| formula | symmetry | system | method | remark | result |
|---|---|---|---|---|---|
| rutile O2Ti | P42/mnm | Ta atom occupying a Ti lattice site, charge 0, spin 1/2, about C2v symmetry, nucleus: Ti with 6 O at 1.86 to 2.03 Å, 2.86 Å from the atom with the most spin, the lower in isotropic coupling's size of 2 such | HSE06 hybrid DFT | hardly checked against measurements for such a metal; the defect's images may have set the spin's place; much of the isotropic part may be the PAW potential's error; the orbital term is left out, and may be large | A_iso(⁴⁷Ti) 1.37 MHz |
| Si | - | pair made of substitutional As and a N interstitial, net spin 0 μB at charge +2 and 1 μB at charge +1 | HSE06 hybrid DFT | one charge is never the lowest (negative U); the pair isn't bound at some charges | configuration-coordinate difference ΔQ between the q = +2 and q = +1 equilibrium geometries 1.52 amu^½ Å; largest atom displacement on changing charge state, +2/+1 0.25 Å |
| chlorinated α-Al2O3 (0001) surface with 5.1 terminal Cl and 5.1 bridging OH groups per square nanometre | - | reaction O-H* + Ti(OiPr)4 → O-Ti(OiPr)3* + iPrOH (first ligand exchange), 1.37 nm² cell | HSE06-D3(BJ)//r2SCAN+rVV10 | r2SCAN+rVV10 missed its lab check on barriers; a higher saddle may lie on the way; a lower path may exist; the saddle covers only a later part of the step | E_a from an intermediate 3.52 eV; transition state energy with respect to the isolated reactants 1.60 eV |
| hafnon (HfO4Si) | - | pair made of a F atom occupying an O lattice site and a La atom occupying a Hf lattice site, in its lowest form at each charge | HSEsol | the supercell may bias an open shell's anisotropy; not checked against measurements | rate of change of the formation energy with equibiaxial tensile strain in (001), charge +1, Fermi level at the top of the valence band -296 meV/%; strain derivative of the defect formation energy for uniaxial stress along [100] (tensile strain positive), charge state +1, E_F at the VBM, minimum over defect orientations -167 meV/%; max. dE_f/dε over orientations (uniaxial stress ∥ [100], tensile ε > 0, q = +1, E_F = E_VBM) -112 meV/% |
| tetragonal rutile O2Sn | - | Hg atom occupying a Sn lattice site, charge -1, spin 1/2, about C2h symmetry, nucleus: O with 2 Sn at 2.03 Å and 1 Hg at 2.18 Å, 2.18 Å from the atom with the most spin, mean of 2 alike | PBEsol on HSE06 geometries | - | isotropic ¹⁷O hyperfine constant A_iso -40.2 MHz; A_dip(¹⁷O) (A∥ = A_iso + 2A_dip) -24.7 MHz; electric quadrupole interaction constant eQV_zz/h of O-17 7.72 MHz; Voronoi spin population of the atom 0.158 electrons |
| bare MgO(100) | - | N atom (bonded to 2 C and Zr, and to Mg of the surface; N-C 1.46 Å, N-Zr 2.17 Å, N-surface Mg 2.29 Å; one of 2 alike) of intact adsorbed Zr(NMe2)4, coverage 0.71 per nm² | r2SCAN+rVV10 | - | height h above the top non-H atom of the adsorbate-free slab 2.4 Å |
| amorphous InGaO_x (In/Ga = 2/1) | - | O atom (bonded to 3 In and 1 Ga; 3.83 Å from the defect) at interstitial H (charge +1; as a hydroxyl; nearest metals Ga at 2.4 Å, Ga at 2.4 Å, Ga at 2.4 Å, In at 2.8 Å and In at 2.9 Å) | r2SCAN meta-GGA | such values missed their lab check; a learned potential made the glass | NQCC C_Q for ¹⁷O 3.06 MHz; quadrupolar asymmetry parameter η_Q 0.47 |
| NbP | I41md | unsupported (112) film with a thickness of 1.75 nm, made, 16 atomic layers, unlike faces with the top one Nb-terminated | RPBE on rescaled r2SCAN geometries | functionals differ widely on its moments | largest atomic moment, m_max 0.00 μ_B |
| a-In–Ga–Zn–O with cation ratio In:Ga:Zn = 1:2:1 | - | O atom (bonded to 1 In and 2 Zn; to 1 In, 1 Ga and 2 Zn without the defect; 2.49 Å from the defect) at an O vacancy with two H 2.2 and 4.7 Å away (charge +2; as one H on metal and a hydroxyl; the missing O was bonded to 2 In, 1 Ga and 1 Zn; the metals nearest to the vacant site are Zn at 2.0 Å, Ga at 2.1 Å, In at 2.5 Å, In at 2.9 Å and Ga at 3.2 Å) | r2SCAN meta-GGA | such values missed their lab check; a learned potential made the glass | NQCC C_Q for ¹⁷O 4.96 MHz; quadrupolar asymmetry parameter η_Q 0.66 |
| alpha-quartz O2Si | - | Ir atom occupying a Si lattice site, charge -2, spin 1/2, about C1 symmetry, nucleus: Si with 4 O at 1.58 to 1.64 Å, 3.04 Å from the atom with the most spin | HSE06 hybrid DFT | the isotropic part lacks core polarization | smallest-magnitude principal value of the ²⁹Si hyperfine tensor 2.03 MHz; ²⁹Si hyperfine parameter A_2 (principal values ordered by magnitude) 4.03 MHz; ²⁹Si HF tensor principal value A_ii (largest in magnitude) 5.19 MHz |
| Zn substituting for Cu at the Σ5 (310)[001] symmetric tilt grain boundary in θ-CuAl2 | - | substituting for Cu on the boundary plane, one solute atom per 0.91 nm² | r2SCAN meta-GGA | not checked against measurements | solute segregation energy, referenced to a substitutional site in bulk CuAl2 (negative values favour segregation) -0.01 eV |
| ordered Hf0.5Zr0.5O2 | P21 | Pd atom occupying a Hf lattice site, an ordered alloy | HSE06 hybrid DFT | less sure for a partly filled d or f shell; the host's gap may be too narrow | trap level E_t − E_v (4−/3−) 4.38 eV; trap depth E_c − E_t (4−/3−) 1.35 eV |
| CH3N(CH3)CH2CHNCH3 on Al-terminated NiAl(100) | - | - | r2SCAN+rVV10//rev-vdW-DF2 | the same calculation in rev-vdW-DF2 missed its lab check on binding energies | adsorption free energy in the harmonic approximation at 200 °C and 10 Pa -2.11 eV; adsorption free energy in the harmonic approximation at 300 °C and 10 Pa -1.77 eV; adsorption free energy in the harmonic approximation at 400 °C and 10 Pa -1.45 eV |
| interstitial In near the interface of amorphous HfO2 on amorphous In3GaZn2O8 | - | 1.0 Å into the amorphous HfO2 from interface 1, bonded to 4 O at charge +3, bonded to 1 In + 3 O at charge +1 | r2SCAN meta-GGA | one site in one model; includes a wider rearrangement of the stack; not converged with the cell's size; the same calculation in HSE06 missed its lab check | ε(+3/+1) − E_VBM, a-In3GaZn2O8 0.80 eV |
| the reaction HCOOH* → COOH* + H* on Ir(111) precovered with 7.8 Cl per nm² | - | 1.03 nm² cell | RPBE//rev-vdW-DF2 | the layer rearranges into a higher form than its reference, and a lower one may exist; the search may have missed a lower arrangement of the layer | activation energy from the adsorbed reactant 1.42 eV; activation energy of the reverse reaction from the separately adsorbed products 0.84 eV; transition-state energy referenced to the vapor-phase reactant 1.48 eV |
| baddeleyite (O2Zr) | - | pair made of an Al atom occupying a Zr lattice site and a missing O atom, charge 0, spin 1/2, on the O site with 3 Zr at a mean 2.09 Å, about C1 symmetry, nucleus: Zr with 6 O at 2.04 to 2.29 Å, 3.45 Å from the atom with the most spin | PBEsol on HSE06 geometries | hardly checked against measurements for such a metal; much of the isotropic part may be the PAW potential's error; the isotropic part is numerically unsure by about 3 MHz; the orbital term is left out, and may be large; the isotropic part lacks core polarization | isotropic ⁹¹Zr HFCC -53.1 MHz |